1. half-Heusler LiGaSn, (210)-oriented surface: r²SCAN WF 3.86 eV
2. Mg4HgS5 in I-4, P on S's site: the study of a defect (r2SCAN, along one configuration coordinate) room-temperature spectral width of the acceptor emission 0.42 eV, defect Huang-Rhys factor S 15.4